monoclinic BaY₂Ge₃O₁₀ [P2₁/m], at 300 kelvin by DFT-r2SCAN → lattice thermal conductivity 3.0 W/(m K), isotopically pure lattice thermal conductivity 3.0 W/(m K), lattice thermal conductivity in 100 nm grains 2.3 W/(m K), lattice thermal diffusivity 1.4 mm²/s, isochoric heat capacity 2.15 MJ/(m³ K), heat capacity weighted anharmonic linewidth percent of frequency 2.0
cubic PdAl [P2₁3], Pd 3d core electrons, reference: palladium, in space group 225 by DFT-r2SCAN → binding energy from the Fermi level 336.91 eV, binding energy shift 1.83 eV, initial state part of the shift 1.08 eV, screening part of the shift 0.75 eV